Computed values

When initially bare Au(100), after adsorbing 0.7 H per nm² (1.34 nm² cell) is calculated with RPBE//r2SCAN+rVV10 (remark: r2SCAN+rVV10 missed its lab check on level shifts), the φ is 4.86 eV and the Φ(modified) − Φ(unmodified) is 0.01 eV.

We ran RPBE//r2SCAN+rVV10 on F-covered HfN(100) at a coverage of 9.8 F atoms/nm², starting from the clean surface (in-plane supercell area: 0.81 nm2) (remark: a rebuilt layer, which a real surface needn't reach; r2SCAN+rVV10's magnetism here may be an artefact) and found that its φ is 4.95 eV and its Φ(modified) − Φ(unmodified) is 2.73 eV.

When I-covered ZrN(100) at a coverage of 4.8 I atoms/nm², starting from the clean surface (in-plane supercell area: 0.84 nm2) is calculated with rev-vdW-DF2//r2SCAN+rVV10, the φ is 5.41 eV and the Φ(modified) − Φ(unmodified) is 2.68 eV.